Simulation summary

DFT (PBEsol) predicts that Sn2ScTaO6 in Fm-3m (at 10 GPa) has a calculated E_g of 1.7 eV.
HSE06@PBE predicts that a 2D sheet of Ga₄In₂Se₃S₃ (uniaxially strained by +6% along a shortest lattice vector) has a calculated E_g of 2.3 eV.